NaBaUO4 (I4mm)
functional: r2SCAN+U
theoretical band gap: 2.4 eV

Y6Rh2AuTe3 (C2/m)
functional: r2SCAN+rVV10
volume: 27 Å³/atom

Ag2SiF7 (C2/c)
functional: r2SCAN+rVV10
electrons per atom (filled shells, Ag 4d): 9.6
band centre from the valence band top (filled shells, Ag 4d): -1.75 eV
electrons per atom (filled shells, Si 3p): 0.6
band centre from the valence band top (filled shells, Si 3p): -5.58 eV
electrons per atom (filled shells, F 2p): 5.6
band centre from the valence band top (filled shells, F 2p): -3.35 eV

C10H6N6O3 (P-1)
functional: r2SCAN+rVV10
shear modulus: 5.0 GPa
Young's modulus: 13.3 GPa
Poisson ratio: 0.34
density: 1.65 g/cm³
hydrostatic bulk modulus: 12.5 GPa
universal anisotropy index: 3.2

CaAg2Au4Sn (R-3m)
functional: r²SCAN
interband ε2 (3 eV): 5.8
interband ε2 (5 eV): 4.4

YMn2Ga2C (P4/mmm)
functional: r²SCAN
field gradient Vzz (Y): -1.76 ×10²¹ V/m²
field gradient's asymmetry (Y): 0.00
field gradient Vzz (Mn): -7.34 ×10²¹ V/m²
field gradient's asymmetry (Mn): 0.26
quadrupole coupling size (Mn): 58.6 MHz
highest NQR line (Mn): 17.3 MHz

Cs2TlIrI6 (Fm-3m)
functional: r2SCAN+rVV10
volume: 41 Å³/atom

HfRuIrGa (F-43m)
functional: r²SCAN
interband ε2 (0.5 eV): 14
interband ε2 (0.75 eV): 12
interband ε2 (1 eV): 16
interband ε2 (1.25 eV): 24
interband ε2 (1.5 eV): 24
interband ε2 (2 eV): 26

Ca2Pt2InGa3 (Cm)
functional: r²SCAN
unscreened plasma energy of free electrons: 4.92 eV
least unscreened plasma energy over polarisations: 4.07 eV
lowest plasmon: 13.10 eV
plasmonic quality −ε1/ε2 at 633 nm: 0.15
sunlight absorbed by an opaque piece: 40 %
daylight through a 10 nm film: 30 %

V2Mo3Ru (I41/amd)
functional: r²SCAN
mean Bader charge (V): 0.76 e
mean Bader charge (Mo): -0.14 e
mean Bader charge (Ru): -1.10 e

thallium(I) chromate (Tl2CrO4) (C2/m)
functional: r2SCAN shifted to the HSE06 gap
refractive index at long wavelengths: 2.26
electronic permittivity: 5.13
refractive index at 589 nm: 2.39
birefringence at long wavelengths: 0.083
birefringence at 589 nm: 0.123
Abbe number: 12

RuW2Se4 (P-1)
functional: r²SCAN
electrons per atom (filled shells, Ru 4d): 7.0
band centre from the valence band top (filled shells, Ru 4d): -3.05 eV
electrons per atom (filled shells, W 5d): 4.9
band centre from the valence band top (filled shells, W 5d): -3.07 eV
electrons per atom (filled shells, Se 4p): 4.3
band centre from the valence band top (filled shells, Se 4p): -3.54 eV

Mg2InSn3 (P4/mmm)
functional: r²SCAN
elastic constant (C11): 69.4 GPa
elastic constant (C12): 33.8 GPa
elastic constant (C13): 39.1 GPa
elastic constant (C33): 51.4 GPa
elastic constant (C44): 7.4 GPa
elastic constant (C66): 5.2 GPa

thallium borohydride (TlBH4) (Imm2)
functional: r²SCAN
electron density of states mass: 2.5 m_e
effective density of conduction states at 300 K: 9.7e+19 per cm³
distance to the next conduction band: 0.37 eV
hole mass: 0.71 m_e
hole density of states mass: 1.2 m_e
effective density of valence states at 300 K: 3.2e+19 per cm³

SrZnMnSe3 (Cmcm)
functional: r²SCAN
distance to the next valence band of its spin: 0.00 eV

Rb2Ag2ThS4 (C2/m)
functional: r2SCAN+rVV10
theoretical band gap: 1.9 eV

CaAg2NiF6 (Pmmn)
functional: HSE06
sizes of the largest moments within atomic spheres (Ni): 1.76 μB

Cr2Ti6O15 (P-1)
functional: r2SCAN+U
electron density of states mass: 4.2 m_e
effective density of conduction states at 300 K: 2.2e+20 per cm³
distance to the next conduction band of its spin: 0.00 eV
hole mass: 26 m_e
hole density of states mass: 9.7 m_e
effective density of valence states at 300 K: 7.6e+20 per cm³

V2Mn21C6 (P1)
functional: r²SCAN
electrons per atom (filled shells, V 3d): 3.9
band centre from the Fermi level (filled shells, V 3d): -1.98 eV
electrons per atom (filled shells, Mn 3d): 5.7
band centre from the Fermi level (filled shells, Mn 3d): -2.76 eV
electrons per atom (filled shells, C 2p): 3.6
band centre from the Fermi level (filled shells, C 2p): -5.17 eV

VCrCoSi (F-43m)
functional: r²SCAN
mean Bader basin volume (V): 9.2 Å³
mean Bader basin volume (Cr): 10.7 Å³
mean Bader basin volume (Co): 12.1 Å³
mean Bader basin volume (Si): 13.0 Å³

CdZnPdF6 (P-31c)
functional: r²SCAN
nearest neighbours (Zn–F): 2.03 Å
nearest neighbours (Pd–F): 2.18 Å
nearest neighbours (Cd–F): 2.24 Å

Sr4Pd3Au (Pmm2)
functional: r²SCAN
absorption of a small sphere in water (400 to 700 nm): 25 μm²/μm³
absorption of a small sphere in water (700 to 1350 nm): 8.1 μm²/μm³

RuIr6Ga (P4/mmm)
functional: r²SCAN
unscreened plasma energy of free electrons: 5.58 eV
least unscreened plasma energy over polarisations: 4.40 eV
plasmonic quality −ε1/ε2 at 633 nm: 0.34
sunlight absorbed by an opaque piece: 27 %
daylight through a 10 nm film: 8 %
width of hyperbolic range: 0.00 eV

SrLa2Mg3 (P4/mmm)
functional: r²SCAN
reflectance (450 nm): 52 %
reflectance (550 nm): 59 %
reflectance (633 nm): 58 %
reflectance (650 nm): 58 %